{"formula": "BeMnF4", "sg": "I41/amd", "xc": "DFT-r2SCAN", "max. atomic moment [μB]": 4.31, "saturation magnetic polarisation J_s [T]": 0.00, "ferromagnetic stabilization energy relative to the lowest competing magnetic order [meV per magnetic atom]": -6}
{"formula": "TiNF", "sg": "Pmmn", "xc": "r²SCAN+D3", "net magnetization [μ_B/atom]": 0.00}